Simulation summary

N$_2$RhSe$_2$Zr$_2$ (R$\bar{3}$m, No. 166), (10$\bar{1}$1) slab; r²SCAN; surface formation energy 0.77 J/m^2